Computed values

Task: estimate the HISS result for an O vacancy with added H near the interface of Al2O3 on GaN(0001) (0.8 Å into the amorphous Al2O3 from interface 1, the Ga face, (0001), of GaN against Al2O3) (remark: one site in one model; the passivant doesn't stay bonded at the defect; includes a wider rearrangement of the stack; its depth differs with its charge; the same calculation in HSE06 missed its lab check).
Answer: ε(+3/+1) − E_VBM, GaN 1.90 eV

Q: What does r2SCAN give for an O vacancy near the interface of SiO2 on the polar faces of GaN (3.6 Å into the amorphous SiO2 from interface 1, the Ga face, (0001), of GaN against SiO2, at a site bonded to 2 Si) (remark: one site in one model; a metastable level in HSE06; a nearby site is lower; a lower state of another sort isn't counted; the same calculation in HSE06 missed its lab check)?
A: The ε(+1/0) − E_VBM, GaN is 1.57 eV.

Q: What does HSE06 give for a three-Ga-backed N dangling-bond trap near Si3N4 on polar-face GaN (1.0 Å into the GaN from interface 2, the N face, (000-1), of GaN against Si3N4) (remark: one site in one model; a metastable level; the defect moves or rebonds away from this site; a nearby site is lower; a lower state of another sort isn't counted; this method failed its lab check on Si and SiC)?
A: The ε(+1/0) − E_VBM, GaN is 1.91 eV, the thermodynamic transition level (+1/0), energy below the conduction band edge of GaN is 1.30 eV, the E_t − E_v (+1/0), a-Si3N4 is 1.63 eV, the thermodynamic transition level (+1/0), energy below the conduction band minimum of amorphous Si3N4 is 2.82 eV, the ε(0/-1) − E_VBM, GaN is 0.84 eV and the thermodynamic transition level (0/-1), energy below the conduction band edge of GaN is 2.38 eV.

Task: estimate the TASK result for an N vacancy in the interfacial region of pseudomorphic Al0.25Ga0.75N on GaN(0001) (1.6 Å into the GaN from interface 1, the Ga face, (0001), of GaN against Al0.25Ga0.75N, at a site bonded to 4 Ga) (remark: one site in one model; the same calculation in HSE06 missed its lab check).
Answer: ε(+1/0) − E_VBM, GaN 2.66 eV and ε(0/-1) − E_VBM, GaN 2.71 eV